First-principles data

HSE06 run on Mg2CoZn2Hg (space group C2/m) finished: volume = 16.5 Å³ per atom
WC run on Ni3CuAl2 (space group P3m1, trigonal) finished: net moment = 0.06 μB per atom
HSE06 run on Sc3ZnS (space group Pm-3m, cubic) finished: energy of formation = -0.78 eV per atom
PBEsol run on TiTaCu2 (space group Fm-3m, cubic) finished: elastic constant C44 = 60.59 GPa, Poisson's ratio (Hill average) = 0.424
LDA run on In2SeS (space group Pmn21, orthorhombic) (remark: doubtful: it relaxed to a cell whose proportions differ from the given one's by over 8%) finished: energy of formation = -0.56 eV per atom
PBEsol run on TaAu (space group P4/nmm, tetragonal), -2.4% strain applied along the [100] axis finished: volume = 17.1 Å³ per atom
MACE-MPA-0 (machine-learned potential) run on AlSc3O6 (space group R3, rhombohedral) finished: lowest optical phonon at the zone centre (negative if imaginary) = 202.7 cm⁻¹
PET-OMAD-S (machine-learned potential) run on In7Pb2 (space group P-31m, trigonal) finished: elastic constant C44 = 5.70 GPa, highest zone-centre vibration of the computed cell = 97.68 cm⁻¹, Poisson's ratio (Hill average) = 0.432, longitudinal speed of sound in a polycrystal = 2.437 km/s, transverse speed of sound in a polycrystal = 0.845 km/s, elastic Debye temperature = 95.66 K